DFT results

[r2SCAN+rVV10] TeO₂ in the amorphous state, reaction Te-O + HF → Te-F + H-O of one molecule with one Te-O bond, product of attack on a representative 2.13 Å Te–O bond, attacked Te initially coordinated by 4 O, leaving O by 2 Te at 132° to that bond (remark: a learned potential made the glass; other bonds change too; the molecule splits at another bond first; the attacked bond doesn't fully break): separation between the Te under attack and the departing O = 2.60 angstrom, r(Te_attacked–F_molecule) = 2.16 angstrom, interatomic distance between the reacting molecule's F and the migrating H = 4.25 angstrom, O(leaving)–H(transferred) distance = 1.02 angstrom